DFT results

| crystal | space group | system | theory | hole mass (harmonic mean over directions) [m_e] |
|---|---|---|---|---|
| C$_{7}$H$_{5}$IO$_{2}$ | P2$_{1}$ | at 4.5 GPa | r2SCAN+rVV10+SOC | 1.149 |